Computed values

GGA-PBEsol gives the solute In on the (0001) surface of Ru in P63/mmc (unreconstructed, with the B step (close-packed, with a triangular microfacet), on the vicinal (01-19) surface with terraces 10.5 Å wide on average, between A and B steps in turn, one In per 8.1 Å of step, with In in place of a top-layer Ru atom at the step's foot) (remark: converged only to about 0.04 eV) a work function minus that of the bare surface of -0.01 eV.

GGA-PBEsol gives an atomic N adsorbate on the (111)-oriented surface of Cu (copper) in Fm-3m (unreconstructed, with the B step (close-packed, with a triangular microfacet), on the vicinal (332) surface with terraces 11.7 Å wide, one N per 7.6 Å of step, with N in the terrace's middle, in an hcp hollow, bonded to 3 Cu of the terrace) (remark: converged only to about 0.04 eV) a work function minus that of the bare surface of 0.23 eV.

GGA-PBEsol gives the solute W on the (110) surface of Mo in Im-3m (unreconstructed, with the step along [1-11], on the vicinal (5 4 -1) surface with terraces 11.5 Å wide, one W per 8.1 Å of step, with W in place of a top-layer Mo atom at the step's foot) (remark: converged only to about 0.04 eV) a work function minus that of the bare surface of 0.00 eV.